Computed values

We ran r2SCAN+rVV10 on the reaction MoOCl3* + H2 → MoHOCl2* + HCl on TiN(111) with a full layer of O in the places of the next N, and H on one O in three, carrying the product of O-H* + MoOCl4 → O-MoOCl3* + HCl (A = 0.93 nm² per cell) (remark: the precursor's own reaction is doubtful; the reference surface relaxed to a lower form) and found that its qB(reacting Mo, TS) from Bader charge analysis is 2.17 e and its qB(reacting Cl, TS) from Bader charge analysis is -0.48 e.
When the reaction O-[C3H9Si]* + ZnEt2 → O-ZnEt* + [C3H9Si]Et (ZnEt2 = diethylzinc) at a full inhibitor layer of (dimethylamino)trimethylsilane (bound by SiMe3(NMe2) + H* → SiC3H9* + C2H7N; 2.5 per nm²), less one molecule per cell, on amorphous HfO2 with 6.7 OH/nm² (1.19 nm² supercell, gas pressure 10 Pa) is calculated with transition-state theory on ωB97M-V//r2SCAN+rVV10 (remark: not checked against measurements; one patch of a glass that a learned potential made; with estimated vibrations), the base-10 logarithm of the per-site net rate in s⁻¹ at 150 °C, assuming no competing reactions is -13.9, the base-10 logarithm of the per-site net rate in s⁻¹ at 250 °C, assuming no competing reactions is -11.4 and the base-10 logarithm of the per-site net rate in s⁻¹ at 350 °C, assuming no competing reactions is -9.7.
When the reaction O-[C3H9Si]* + AlH3(NMe3) → O-AlH2(NMe3)* + [C3H9Si]H (AlH3(NMe3) = trihydrido(trimethylamine)aluminium) at a full inhibitor layer of (dimethylamino)trimethylsilane (bound by SiMe3(NMe2) + H* → SiC3H9* + C2H7N; 0.7 per nm²) on methyl-terminated amorphous SiO2 with residual OH (2.8 Si-CH3 and 1.4 OH per nm²), a model of SiOCH (1.45 nm² supercell, gas pressure 10 Pa) is calculated with transition-state theory on HSE06-D3(BJ)//r2SCAN+rVV10 (remark: not checked against measurements; an unconfirmed saddle; one patch of a glass that a learned potential made; the slab may have a lower form; with estimated vibrations), the base-10 logarithm of the per-site net rate in s⁻¹ at 150 °C, assuming no competing reactions is -6.2, the base-10 logarithm of the per-site net rate in s⁻¹ at 250 °C, assuming no competing reactions is -5.4 and the base-10 logarithm of the per-site net rate in s⁻¹ at 350 °C, assuming no competing reactions is -4.8.